Within HSE06 hybrid DFT, near-interfacial interstitial H in a stack of nitrided SiO2 on the polar faces of 4H-SiC (1.5 Å into the amorphous SiO2 from interface 1, the Si face, (0001), of 4H-SiC against nitrided SiO2, bonded to 1 C at charge +2, bonded to 1 C at charge -1) (remark: one site in one model; includes a wider rearrangement of the stack; this method missed its lab check) is found to have an E_opt(0 → -1) above E_V of 4H-SiC of 3.33 eV, a relaxation energy after the vertical transition from charge 0 to -1 of 0.55 eV, an E_opt(-1 → 0) above E_V of 4H-SiC of 2.03 eV, a relaxation energy after the vertical transition from charge -1 to 0 of 0.75 eV and a mass-weighted displacement ΔQ between charge states 0 and -1 of 1.6 amu^½ Å.